DFT results

BHOH adsorbed on the Mo (110) facet by rev-vdW-DF2 => smallest bond length between B of the adsorbate and Mo of the surface 2.19 Å, smallest bond length between H of the adsorbate and Mo of the surface 1.84 Å, B–H bond length in the adsorbate 1.34 Å, B–O bond length in the adsorbate 1.37 Å, O–H bond length in the adsorbate 0.97 Å